With r²SCAN, we obtain for Ti12NiZn3 (P4/mmm) a m(Ni) of 0.39 Bohr magnetons.
Calculations on Sc2CoIn (P4/mmm) with r²SCAN yield a m(Sc) of -0.16 Bohr magnetons, a m(Co) of 1.58 Bohr magnetons and a m(In) of 0.03 Bohr magnetons.
Calculations on K3Cu2ZnF9 (P-3m1) with r²SCAN yield a m(Cu) of 0.76 Bohr magnetons.
With r²SCAN, we obtain for YV2Fe5Co5 (Imm2) a m(Y) of -0.26 Bohr magnetons.
Calculations on GdPuO4 (I4_1/amd) with r²SCAN yield a m(Gd) of 6.87 Bohr magnetons, a m(Pu) of 2.96 Bohr magnetons and a m(O) of -0.07 Bohr magnetons.
With r²SCAN, we obtain for ScZr5In3 (P6_3/mcm) a m(Sc) of 0.58 Bohr magnetons.
With r²SCAN, we obtain for YSc2Mg2 (Cmcm) a m(Y) of 0.15 Bohr magnetons.
With r²SCAN, we obtain for YCo2As2 (I4/mmm) a m(Co) of 0.92 Bohr magnetons.
With r2SCAN+rVV10, we obtain for Li3PuCl7 (Cm) a m(Pu) of 3.87 Bohr magnetons.
Calculations on TaFeNi2 (P4/mmm) with r²SCAN yield a m(Ta) of -0.36 Bohr magnetons, a m(Fe) of 1.89 Bohr magnetons and a m(Ni) of -0.16 Bohr magnetons.
Calculations on TlNpSnSe3 (P2_1/m) with r2SCAN+rVV10 yield a m(Np) of 3.71 Bohr magnetons.
Calculations on Tl2MoF6 (P-3m1) with r2SCAN+U yield a m(Mo) of 1.12 Bohr magnetons.
With r²SCAN, we obtain for HfRu4Zn2Ge (P4/mmm) a m(Hf) of -0.04 Bohr magnetons and a m(Ru) of 0.28 Bohr magnetons.
With r²SCAN, we obtain for V2NiPt5 (Pbam) a m(V) of 1.65 Bohr magnetons and a m(Ni) of -0.66 Bohr magnetons.
Calculations on TlSn2VBr8 (P-1) with r2SCAN+U+rVV10 yield a m(V) of 1.85 Bohr magnetons.
Calculations on Fe5Al3 (Im-3m) with r²SCAN yield a m(Al) of -0.10 Bohr magnetons.
With r²SCAN, we obtain for Ni2MnAl (P4/mmm) a m(Ni) of 0.62 Bohr magnetons, a m(Mn) of 3.63 Bohr magnetons and a m(Al) of -0.05 Bohr magnetons.
With r²SCAN, we obtain for CaFe12B6 (R-3m) a m(Ca) of -0.10 Bohr magnetons and a m(B) of -0.20 Bohr magnetons.
With r2SCAN+U, we obtain for AgNi3O2F6 (P-3m1) a m(Ag) of -0.33 Bohr magnetons, a m(Ni) of 1.26 Bohr magnetons and a m(O) of -0.33 Bohr magnetons.
Calculations on Ag2MnAuCl6 (P1) with r2SCAN+U+rVV10 yield a m(Mn) of 4.29 Bohr magnetons and a m(Au) of -0.08 Bohr magnetons.
With r2SCAN+U+rVV10, we obtain for Na2TlCrCl8 (P2/m) a m(Cr) of 2.71 Bohr magnetons.
With r2SCAN+U+rVV10, we obtain for VF4 (Cmmm) a m(V) of 0.77 Bohr magnetons.
With r²SCAN, we obtain for Mn3CoAl4 (P4/mmm) a m(Co) of -0.60 Bohr magnetons.
Calculations on AcAlNpO6 (P312) with r2SCAN+U yield a m(Np) of 1.06 Bohr magnetons and a m(O) of -0.05 Bohr magnetons.
Calculations on Co3Ta2S8 (Pbam) with r²SCAN yield a m(Ta) of -0.07 Bohr magnetons.
With r2SCAN+U, we obtain for Ac2MgFeO6 (C2/m) a m(Fe) of 3.33 Bohr magnetons.
Calculations on NiPtSn (P21/m) with r²SCAN yield a m(Ni) of 0.06 Bohr magnetons.
Calculations on LiNiPdO4 (Imma) with r2SCAN+U yield a m(Ni) of 1.01 Bohr magnetons.
With r2SCAN+rVV10, we obtain for C20H20CoN6O10 (P-1) a m(Co) of 2.58 Bohr magnetons.
With r2SCAN+U, we obtain for YCu3Ti4O12 (Im-3) a m(Cu) of 0.50 Bohr magnetons and a m(O) of 0.05 Bohr magnetons.
Calculations on YCoCuGe2 (I-4m2) with r²SCAN yield a m(Co) of 1.49 Bohr magnetons and a m(Cu) of 0.07 Bohr magnetons.
Calculations on ScHfFeCu (P4mm) with r²SCAN yield a m(Sc) of -0.21 Bohr magnetons, a m(Hf) of -0.20 Bohr magnetons and a m(Fe) of 1.46 Bohr magnetons.